Simulation summary

Calculations on the (110) LiNbIrAl surface (F-43m) (6.5 Å thin film) with vdW-DF3-opt2 (remark: doubtful: it includes the strain energy of another functional's geometry) yield a γ_surf of 2.36 J m⁻². With DFT-r2SCAN, we obtain for the (11-20) BaIrGaO6 surface (P312) (5.2 Å thin film) a γ_surf of 0.54 J m⁻². With DFT (LDA), we obtain for the (010) Hf2WTiO8 surface (Imm2) (10.1 Å thin film) (remark: doubtful: it includes the strain energy of another functional's geometry) a γ_surf of 1.01 J m⁻². With DFT-HSE06, we obtain for the (110) surface of cubic Cs2NaAlF6 (Fm-3m) (9.1 Å film) a γ_surf of 0.35 J m⁻². Calculations on the (001) Ti2RhS4 surface (C2/m) (10.4 Å thin film) with DFT-PBEsol yield a γ_surf of 1.65 J m⁻². Calculations on the (010) Nb2Co3Ag surface (Ama2) (12.4 Å thin film) with DFT-PBEsol yield a γ_surf of 2.35 J m⁻². With r²SCAN+SOC, we obtain for the (110) CsCl-type UAs surface (7.3 Å thin film) (remark: doubtful: it includes the strain energy of another functional's geometry) a γ_surf of 0.90 J m⁻². With MS0, we obtain for the (110) surface of V2MoCr (Fm-3m) (6.3 Å film) (remark: doubtful: it includes the strain energy of another functional's geometry) a γ_surf of 3.12 J m⁻².